Computed values

With HSE06, we obtain for B2PAs in I-42d a theoretical lowest direct bandgap of 2.081 eV. With HSE06, we obtain for In4N2PSb in P-4m2 an average DOS within approximately ±0.2 eV of the Fermi level of 0.198 states/eV per atom. With r2SCAN, we obtain for AuNbTiZr in P4mm (remark: without LO-TO splitting) a maximum zone-center phonon frequency (no LO-TO splitting) of 246 cm-1. Calculations on AuCa2Mg in Cmmm with PBEsol yield a cell volume per atom of 26.3 Å^3/atom. With r2SCAN+D3(BJ)-ATM, we obtain for Cd5HgSe6 in P31m a theoretical lowest direct bandgap of 0.811 eV. Calculations on AuGeSb in P213 with BEEF-vdW (remark: doubtful) yield an average DOS within approximately ±0.4 eV of the Fermi level of 0.464 states/eV per atom. Calculations on AgInSn8 in C222 (in the AgAuSn8 lattice) with HISS yield an average DOS within approximately ±0.2 eV of the Fermi level of 0.418 states/eV per atom. With rev-vdW-DF2, we obtain for KIrSe2 in R3m a theoretical lowest direct bandgap of 0.948 eV. With WC, we obtain for As2Ba3Cd3H3Sb in R3 a cell volume per atom of 23.3 Å^3/atom. Calculations on Nb3Rh2Ti in P4mm with PBEsol yield a K_0 of 207 GPa. Calculations on BaCd2O3 in P-3m1 with MACE-MPA-0 (machine-learned potential) yield a K_0 of 96 GPa. Calculations on N2SeTi2 in P-3m1 (in the Hf2N2Se lattice) with vdW-DF2 yield an average DOS within approximately ±0.2 eV of the Fermi level of 0.301 states/eV per atom. With PBEsol, we obtain for 2H delafossite copper aluminum oxide ((11-20) in-plane biaxial strain of -3.6%) a strain energy per atom of 42.12 meV/atom and a mean in-plane stress (negative in compression) of -19.89 GPa. With rev-vdW-DF2, we obtain for GeMoSi in P3_212 ((0001) in-plane biaxial strain of +1.5%) (remark: without LO-TO splitting) a maximum zone-center phonon frequency (no LO-TO splitting) of 344 cm-1. With WC, we obtain for AuRbSe2 in P4/mbm an effective mass of electrons of 0.65 m0. With PBEsol+U, we obtain for BeCdSe4Zn2 in P-42m a direction-averaged optical dielectric constant of 6.962 and a direction-averaged n(0) of 2.639.